Formula & Symmetry & Case & Method & Remark & Result & experimental value \\
\hline
ordered WSSe$_{0.5}$Te$_{0.5}$ & P3m1, no. 156 & $\mathrm{S_{i}}^{0}$ defect, 24-atom cell, from the pure elements & optB88-vdW & doubtful: it includes the strain energy of another functional's geometry & defect formation enthalpy ΔH$_f$ 1.08 eV & - \\
tetragonal zirconium(IV) oxide & - & (100)-oriented surface, 3.6 Å film & PBEsol & - & surface energy γ 0.95 J/m² & ZrO2 (tetragonal, P42/nmc): mean surface energy 0.9 J/m² (nanostructure, surface enthalpy, nanocrystalline samples, area from XRD crystallite size, oxide melt solution calorimetry) \\
ordered Hg$_{0.125}$Zn$_{0.875}$S$_{0.75}$Se$_{0.25}$ & Cm, no. 8 & $\mathrm{V_{Zn}}^{0}$ defect (site 5 of 7), 32-atom cell, from the pure elements & r2SCAN+SOC & doubtful: it includes the strain energy of another functional's geometry & defect formation enthalpy ΔH$_f$ 3.94 eV & - \\
ordered Sc$_{0.25}$Ga$_{0.5}$Al$_{0.25}$N & P$\bar{4}$2m, no. 111 & $\mathrm{Pb_{Ga}}$ defect, 1 in 8 & HSE06 & - & calculated largest E$_g$ near the Fermi energy 1.801 eV; calculated HOMO-LUMO gap 0.479 eV; net spin magnetic moment per cell 0.988 μB; largest single-site spin moment (m$_{max}$) 0.149 μB & - \\
indium gallium selenide (In$_5$GaSe$_6$) & Cm, no. 8 & two-dimensional crystal, 2 layers & LDA & doubtful & EA 4.89 eV & - \\
PtSeTe & P3m1, no. 156 & $\mathrm{Se_{Pt}}^{0}$ defect, 27-atom cell, from the pure elements & optB88-vdW & doubtful: it includes the strain energy of another functional's geometry & defect formation enthalpy ΔH$_f$ 1.46 eV & - \\
boron monophosphide & - & thin film exposing the (110) face, about 10 Å thick, with N for the outermost P & PBE & - & mean NN distance 1.774 Å; thickness excluding van der Waals radii 7.039 Å; first-neighbor distance from a substitutional site to the film's host atoms 1.543 Å & - \\
InGaAlBP4 & Cm & - & vdW-DF-cx & doubtful: it includes the strain energy of another functional's geometry & mixing energy relative to Ga$_2$AlBP$_4$ and In$_2$AlBP$_4$ in the Cm structure 5.116 meV per atom & - \\
Ge2Si & C2/c & (001) surface, 9.7 Å film, hydrogen-capped & r²SCAN & - & E$_{vac}$ − E$_{VBM}$ 4.69 eV & - \\
Mo & Im-3m & (110) surface, 13.4 Å film & revPBE & - & electronic DOS in a window of about ±0.2 eV centered on the Fermi energy 0.826 states/eV per atom & - \\
Ge$_9$Si$_{11}$P & Cm, no. 8 & middle pair & SevenNet-0 (machine-learned potential) & - & pair binding energy (negative = bound) 0.028 eV & - \\
ordered W$_{0.5}$Mo$_{0.5}$SSe & P3m1, no. 156 & $\mathrm{V_{Mo}}^{0}$ defect, 24-atom cell & HSE06 & doubtful: the moment doesn't fit the electron count, so bands are partly filled on this k-mesh & calculated HOMO-LUMO gap 0.000 eV; net spin magnetic moment per cell 1.484 μB; largest single-site spin moment (m$_{max}$) 0.256 μB & - \\
Si3C2Ge & P21 & N substituting for C (site 1 of 2), 1 in 8 & PBE & doubtful: it includes the strain energy of another functional's geometry & ΔE$_{sub}$ -0.28 eV & - \\
ordered NiGe$_{0.5}$Si$_{0.5}$ & Pmn2$_1$, no. 31 & (100)-oriented surface, 6.8 Å film & PBE & - & mean NN distance 2.296 Å; vertical distance between the film's topmost and bottommost nuclei 5.194 Å; shortest interatomic contact 2.243 Å & - \\
Hf$_4$C$_3$N & R$\bar{3}$m, no. 166 & $\mathrm{Zr_{Hf}}$ defect (next to 6 C), under -0.5% of biaxial strain in the (0001) plane ({111} on the underlying cubic axes), 6.25% Zr & PBE & - & a-axis length 3.256 Å; c-axis length 32.18 Å; average distance from the impurity site to the 6 nearest atoms 2.336 Å; lattice volume change on a per-atom basis 0.139 % & - \\
SnSSe & Imma, no. 74 & (110)-oriented surface, 10.6 Å film & PBEsol & - & surface energy γ 0.34 J/m² & - \\
MoTe2 & - & sheet & HSE06 & - & EA 3.48 eV & - \\
GaAlP2 & P-4m2 & neutral P vacancy, 32-atom cell, from the pure elements & PET-OMat-S (machine-learned potential) & - & defect formation enthalpy ΔH$_f$ 3.46 eV & - \\
galena (lead monosulfide) & Fm$\bar{3}$m, no. 225 & - & LAK & doubtful: it includes the strain energy of another functional's geometry & heat of formation -0.79 eV per atom & formation enthalpy -100.4 kJ/mol (298 K) \\
Rb4AgFeF8 & C2/m & neutral Ag-on-Rb antisite (site 1 of 2), 28-atom cell & PBEsol & not the ground state & average outward breathing displacement of the defect's nearest neighbours 0.020 Å; largest atomic shift in the host crystal 0.561 Å & - \\
zirconium titanium carbide (ZrTi$_2$C) & P6$_3$/mmc, no. 194 & - & PET-OMAD-S (machine-learned potential) & - & polycrystalline shear modulus in the Voigt-Reuss-Hill approximation 49.82 GPa; E$_{Hill}$ 130.6 GPa; single-crystal elastic constant C11 232.5 GPa; single-crystal elastic constant C12 92.50 GPa; single-crystal elastic constant C13 59.42 GPa; single-crystal elastic constant C33 170.8 GPa & - \\
NaLiTa2O6 & R3 & - & PBEsol & - & electron effective mass m* 0.87 m0 & - \\
ordered Zr$_{0.4}$Ti$_{0.6}$ & Cm, no. 8 & $\mathrm{Nb_{Ti}}$ defect (site 2 of 6), 1 in 18 & PBEsol & - & a-axis length 10.96 Å; cell length b 3.091 Å; c-axis length 11.27 Å; average distance from the impurity site to the 12 nearest atoms 2.990 Å; lattice volume change on a per-atom basis 0.073 % & - \\
C15 ZrCo2 & Fd-3m & Nb substituting for Zr, 12.5% Nb & LDA (VWN) & - & electronic DOS in a window of about ±0.4 eV centered on the Fermi energy 1.294 states/eV per atom & - \\
ordered Hf$_{0.4}$Zr$_{0.2}$Ti$_{0.4}$N & C2/m, no. 12 & $\mathrm{V_{N}}^{0}$ defect (next to 3 Hf, 2 Ti and 1 Zr), 30-atom cell, from the pure elements & PET-MAD-S 1.6 (machine-learned potential) & - & defect formation enthalpy ΔH$_f$ 3.16 eV & - \\
ordered ZnTe$_{0.25}$S$_{0.25}$Se$_{0.5}$ & Cm, no. 8 & - & PBEsol & - & mean separation ⟨d⟩ between sulfur and its 4 closest neighbors 2.367 Å; mean separation ⟨d⟩ between tellurium and its 4 closest neighbors 2.576 Å & - \\
beta-BaZn$_2$P$_2$ & - & $\mathrm{Ga_{Zn}}$ defect, 25% Ga & r²SCAN & - & electronic DOS in a window of about ±0.4 eV centered on the Fermi energy 0.216 states/eV per atom & - \\
RbAlHf$_2$SO$_5$ & Pmmm, no. 47 & - & SevenNet-l3i5+D3(BJ) (machine-learned potential) & - & mean atomic volume 16.3 Å3/atom & - \\
L12 Fe$_3$Pd & - & (111)-oriented surface, 6.5 Å film & r²SCAN & doubtful: it includes the strain energy of another functional's geometry & surface energy γ 2.00 J/m² & - \\
ordered In$_{0.5}$Ga$_{0.5}$Te & Pm, no. 6 & $\mathrm{Te_{In}}^{0}$ defect (site 1 of 3), 24-atom cell, from the pure elements & PBEsol & doubtful & defect formation enthalpy ΔH$_f$ 0.79 eV & - \\
magnesium cobalt oxide (Mg$_2$CoO$_4$) & Fd$\bar{3}$m, no. 227 & $\mathrm{Mg_{Co}}^{0}$ defect, 28-atom cell & PBE & doubtful: the moment doesn't fit the electron count, so bands are partly filled on this k-mesh & net spin magnetic moment per cell 5.869 μB; largest single-site spin moment (m$_{max}$) 2.939 μB & - \\
cobalt copper oxide (CoCuO$_4$) & Cmmm, no. 65 & (100)-oriented surface, 9.1 Å film & MACE-MPA-0 (machine-learned potential) & - & surface energy γ 0.65 J/m² & - \\